Simulation summary

Calculations on Cu2Nb4O11 in Cc, No. 9 (gap: HSE06, wavelength: 2000, pitch: 900, height: 1000) with Meep, on r2SCAN with the gap of HSE06 yield an efficiency of a flat lens's zone at 2000 nm of 55.9 %.